r2SCAN with HSE06 band edges run on NiSi/Ge(110) stack finished: Schottky barrier to the conduction band = 0.585 eV, Schottky barrier to the valence band = 0.0677 eV